DFT results

| Formula | Case | Theory | Remark | Imaginary wavenumber of the unstable mode along the path with the membrane kept stationary [cm-1] |
|---|---|---|---|---|
| single argon atom on a suspended graphene membrane with one six-membered ring removed and the 6 pore-rim atoms replaced by oxygen | permeation TS | r2SCAN+rVV10 | within the noise | 66 |